First-principles data

## gaseous C2F5, name: pentafluoroethyl radical
ωB97M-V without VV10//ωB97X-D3(BJ) results
remark: not checked against measurements
mean static electronic polarizability: 4.64 Å³

## beta-BMo (space group #63), orientation-averaged, single crystal, diffuse surface scattering (p = 0)
RPBE + a Boltzmann size-effect model results
remark: not checked against measurements; its bulk resistivity comes from a calculation that missed its lab check
square-wire resistivity at 295 K (5 nm wide): 29.6 μΩ cm
square-wire resistivity at 295 K (10 nm wide): 21.8 μΩ cm
square-wire resistivity at 295 K (20 nm wide): 17.9 μΩ cm
square-wire resistivity at 295 K (50 nm wide): 15.7 μΩ cm

## gaseous CoCp(CO)(N2)
PBE0-D3(BJ) results
remark: a ground state's spin is unsure
dipole moment: 2.03 D
HOMO energy: -5.75 eV
calculated HOMO-LUMO gap: 4.83 eV
zero-point energy: 268.3 kJ/mol
standard entropy at 298 K: 397 J/(mol K)
harmonic wavenumber of the strongest infrared band: 2102 cm-1

## OH/H-terminated Si(100)-(2×1) (one of each per dimer, all OH on the same side of the dimer row), reaction Mo(CO)6 → Mo(CO)5* + CO, 1.18 nm² supercell
ωB97M-V//r2SCAN+rVV10 results
remark: not checked against measurements
reaction energy (from the separated reactants to the adsorbed products): 0.29 eV
reaction energy (from the separated reactants to the separated products): 0.44 eV
desorption energy of the gaseous product: 0.14 eV

## amorphous indium-gallium oxide (1:2 In:Ga), metal with the most spin at an O vacancy (charge +1)
HSE06 on r2SCAN geometries results
remark: not checked against measurements; a learned potential made the glass; this method's Ga and In couplings were 30 to 70% too small in two measured radicals; the isotropic part lacks core polarization; such forms are almost never the stable ones; some sites may ionize in a larger cell
isotropic ⁶⁹Ga hyperfine coupling (highest of 19 sites where that is Ga): 4036 MHz
scatter (1σ) of the isotropic ⁶⁹Ga hyperfine coupling (over 19 sites where that is Ga): 841 MHz

## clean Cu(111) surface, reaction Hf(NMe2)4 → Hf(NMe2)3* + NMe2* (Hf(NMe2)4 = tetrakis(dimethylamido)hafnium) at a full inhibitor layer of trichloro(propyl)silane (bound by Si(nPr)Cl3 → SiC3H7Cl2* + Cl*; 2.0 per nm²), cell footprint 1.48 nm², gas pressure set to 10 Pa
transition-state theory on r2SCAN+rVV10 results
remark: not checked against measurements; the inhibitors move aside, over an unknown barrier; the product can fall back, so it assumes a further step that takes 1 s; with estimated vibrations
log10 of the net rate per site in s⁻¹, ignoring competing reactions (150 °C): -13.0
log10 of the net rate per site in s⁻¹, ignoring competing reactions (250 °C): -14.1
log10 of the net rate per site in s⁻¹, ignoring competing reactions (350 °C): -14.8

## single yttrium adatom on suspended monolayer MoS2 (1H polytype) without defects, transition state for permeation through the layer
r2SCAN+rVV10 results
distance from the sheet's mid-plane: 0.23 Å
Bader charge of Y: 1.61 e
Hirshfeld moment of Y: 0.17 μB
net spin moment: 1 μB
shortest Y-S distance: 2.44 Å
shortest Y-Mo distance: 2.46 Å

## corundum-type Ga2O3, substitutional iron impurity at the gallium site, neutral charge state, spin moment 5 μB, defect density 1×10²⁰ cm⁻³
r2SCAN + T-matrix and Boltzmann transport results
remark: this method missed its lab check; leaves out scattering by the defect's spin or reorientation
mean phonon-defect scattering rate from the mass change alone (1.5 THz): 0.0096 ns⁻¹
mean phonon-defect scattering rate from the mass change alone (2 THz): 0.033 ns⁻¹
mean phonon-defect scattering rate from the mass change alone (3 THz): 0.22 ns⁻¹
mean phonon-defect scattering rate from the mass change alone (4 THz): 1.4 ns⁻¹
mean phonon-defect scattering rate from the mass change alone (6 THz): 4.2 ns⁻¹
mean phonon-defect scattering rate from the mass change alone (8 THz): 6.2 ns⁻¹

## rearranged fluorinated m-ZrO2(-111) with surface F, after HF adsorption to a coverage of 1.5 nm⁻², removal of one surface atom as H2O(g), 1.33 nm² surface cell
rev-vdW-DF2//r2SCAN+rVV10 results
remark: not checked against measurements; an upper bound
removal energy (at the easiest site found, with any ligands taken from the surface): 1.85 eV

## bare NiSi(010), in the setting Pnma, whose b is the shortest axis, reaction HfCl4 → HfCl3* + Cl* (with further changes of bonds), 1.13 nm² cell, gas at 10 Pa
transition-state theory on r2SCAN+rVV10 results
remark: this method missed its lab check on sticking probabilities; other bonds change too; the product is barely a minimum; the slab has a lower form
log10 of the reverse rate constant in s⁻¹ (250 °C): 12.2

## (101) surface of α-cristobalite SiO2 with a single-silanol density of 4.9 nm⁻², C atom (in C6H20HfN3O3Zr; bonded to 3 H and N; one of 6 alike) of the adsorbed product of the step Hf-O-H* + Zr(NMe2)4 → Hf-O-Zr(NMe2)3* + HNMe2 (earlier: HfCl4 binds at O-H and loses Cl as HCl, then H2O replaces the grafted group's Cl with OH, releasing HCl (three times)), θ = 0.61 nm⁻²
HSE06 ΔSCF on r2SCAN+rVV10 geometries results
remark: its lab check passed, but had no case like this; the product may have lower forms
core-level C 1s binding energy (from the vacuum level of the adsorbate-free surface, calibrated to one measured line): 290.79 eV

## loss of H⁺ from [Mg(H2PO4)(H2O)5]⁺ to give [Mg(HPO4)(H2O)5] in water, ligand, in any protonation state: phosphate
ωB97M-V/SMD//B3LYP-D4 with no outer waters and a literature proton hydration energy results
remark: this method missed its lab check; the method's mean absolute error on like measurements is 4.1 log units
pKa at 25 °C: 4.2
standard Gibbs energy of reaction at 25 °C: 24.0 kJ/mol

## O vacancy near the SiO2/polar-GaN interfaces, 1.2 Å into the amorphous SiO2 from interface 1, the Ga face, (0001), of GaN against SiO2, total charge +1, reaction: H in the O vacancy → the vacancy + H on a nearby anion
DFT-r2SCAN results
remark: one path at one site in one model; the products have a lower arrangement; only H's modes are counted; not checked against measurements
zero-point correction to the forward barrier (with hydrogen): -0.072 eV
zero-point correction to the forward barrier (with deuterium): -0.051 eV
zero-point correction to the reverse barrier (with hydrogen): -0.176 eV
zero-point correction to the reverse barrier (with deuterium): -0.124 eV
zero-point correction to the reaction energy (with hydrogen): 0.104 eV
zero-point correction to the reaction energy (with deuterium): 0.074 eV

## Mo (space group Im-3m), 1/2⟨111⟩ edge dislocation, Burgers vector 1/2⟨111⟩, line along ⟨112⟩, glide plane (110), dipole array with cores 24 Å apart
RPBE on PBEsol geometries results
remark: not checked against measurements
line energy (core and elastic parts): 1.536 eV/Å

## the gas-phase reaction Pt(acac)2 + HF → PtF(acac) + Hacac, acac: acetylacetonato
PBE0-D3(BJ) results
magnitude of the transition state's imaginary frequency: 228 cm-1
F-H distance in the transition state (breaking bond): 0.985 Å
Pt-O distance in the transition state (breaking bond): 2.537 Å
O-H distance in the transition state (forming bond): 1.424 Å
Pt-F distance in the transition state (forming bond): 2.379 Å

## amorphous InGaZnO4 (cooled at 270 K/ps), Zn atom (bonded to 5 O; 3.46 Å from the defect) at an O vacancy holding one H (charge +1; as H on metal; the missing O was bonded to 2 In and 2 Zn; nearest metals Zn at 2.0 Å, Zn at 2.0 Å, In at 2.1 Å, Zn at 3.2 Å and Ga at 3.3 Å)
DFT-r2SCAN results
remark: such values missed their lab check; a learned potential made the glass; includes a lasting rearrangement of the glass
quadrupole coupling C_Q of ⁶⁷Zn: -15.9 MHz
field-gradient asymmetry η: 0.66